surface reaction BF₂_ads → BF_ads + F_ads on single-crystal Rh(100)
functional: harmonic transition-state theory on r2SCAN+rVV10//rev-vdW-DF2
remark: the same calculation in rev-vdW-DF2 missed its lab check on barriers
log10 k_fwd (s⁻¹) at 200 °C: 5.3
log10 k_fwd (s⁻¹) at 300 °C: 6.5
log10 k_fwd (s⁻¹) at 400 °C: 7.4
lg(k_rev/s⁻¹) at 300 °C, site-normalised, unit coverages: 6.7

the reaction Cu(P(CH3)3)(Cp)* + H* → Cu(P(CH3)3)* + CpH* on Al/Cu-terminated η2-CuAl(001) (axes b < c < a)
functional: harmonic transition-state theory on rev-vdW-DF2
remark: this method missed its lab check on barriers; the saddle is only one stage's, and another may be higher; DFT didn't follow the whole path
log10 of the forward rate coefficient in s⁻¹ per surface site at 200 °C, for unit coverages of the reactants: 6.3
log10 of the forward rate coefficient in s⁻¹ per surface site at 300 °C, for unit coverages of the reactants: 7.4
log10 of the forward rate coefficient in s⁻¹ per surface site at 400 °C, for unit coverages of the reactants: 8.1
lg(k_rev/s⁻¹) at 300 °C, site-normalised, unit coverages: 0.5